First-principles data

Compound & Case & Method & Remark & Bader charge of the Sn atom [e] & Total Bader charge of the ligands [e] & Outward displacement of the Sn atom [Å] & Length of the Sn atom's shortest bond to the surface [Å] & Number of the Sn atom's remaining bonds to the surface \\
\hline
rutile-structured SnO$_{2}$(110) after surface fluorination to 9.3 F/nm² & top Sn atom (originally bonded to 5 O and 1 F) carrying 2 OiPr (the surface has 2 F fewer), 1.29 nm² surface cell & r2SCAN+rVV10 & a state may be metastable; sensitive to the slab's thickness & 2.57 & -1.05 & 1.14 & 2.11 & 3 \\
SnF4(001) & top Sn atom (originally bonded to 6 F) carrying 3 H (the surface has 3 F fewer), 1.65 nm² cell & r2SCAN+rVV10 & a state may be metastable & 2.04 & -0.84 & 0.01 & 2.10 & 3 \\